Simulation summary

| Crystal | Space group | Case | Theory | CH4 dissociation barrier starting from the gas-phase molecule, with energies and relaxed structures from a machine-learned interatomic potential [eV] | Dissociation barrier of adsorbed CH4 (MLIP, on MLIP-relaxed structures) [eV] |
|---|---|---|---|---|---|
| ThMn2Ge2 | I4/mmm | (001) surface | PET-MAD (on structures that it relaxed, not DFT) | 0.48 | 0.96 |